- ZnCr2Te4 (Fd-3m), neutral Zn vacancy, 28-atom cell: DFT (r2SCAN) N(E) within ~0.4 eV of E<sub>F</sub> 0.269 states/eV per atom, spin polarization near the Fermi level 35.64 %, total spin magnetic moment of the cell 22.89 μB, largest local magnetic moment (spin contribution) 3.274 μB